Calculated properties

Ba2Au5BiSb2 (space group P-4m2) was studied in DFT-PBEsol, where its electronic density of states near the Fermi level (within about 0.2 eV) equals 0.413 states/eV per atom.

Within DFT (r2SCAN), ordered PbCdS1.5Se0.5 (space group R3m) (in the unit cell of Pb2Zn2S3Se) is found to have a calculated min. direct gap of 1.276 eV.

Within PBE0, InAl2P2As (space group Imm2) is found to have a calculated bandgap of 2.66 eV.

Within DFT-PBEsol, La3RuSi (space group Pm-3m) is found to have a bulk elastic modulus of 61 GPa.

Na2LiCoH6 (space group Fm-3m) was studied in DFT (r2SCAN), where its ν (Hill average) equals 0.168, its longitudinal sound velocity vl (polycrystalline) equals 6.496 km/s, its transverse sound velocity vt of the polycrystalline aggregate equals 4.103 km/s and its Debye temperature from elastic wave velocities equals 656.4 K.

ordered Hg0.75Zn0.25Te (space group R3m) was studied in hybrid DFT (HSE06), where its calculated bandgap equals 0.27 eV.

Na3Ag3As2 (space group R-3m) (+3.6% uniaxial strain along [1-100]) was studied in DFT (r2SCAN), where its volume equals 23.4 Å^3/atom.

Ag2AuSb4 (space group C2/m) was studied in r²SCAN+SOC, where its calculated bandgap equals 0.00 eV.

Within HSE12, C12H10Cl2HgN2O4 (space group P-1) (under an applied pressure of 1 GPa) (remark: doubtful) is found to have a hole effective mass mh* harmonically averaged over directions of 1.716 m_e.

Hf2MoPb (space group P4/mmm) was studied in DFT (r2SCAN), where its calculated bandgap equals 0.00 eV.

Cd3Zn4Te7 (space group Cm) was studied in SevenNet-l3i5 (machine-learned potential), where its formation energy per atom equals -0.47 eV atom⁻¹.

MnSn6 (space group Cmcm) was studied in TM (remark: doubtful: it includes the strain energy of another functional's geometry), where its formation energy per atom equals 0.01 eV atom⁻¹.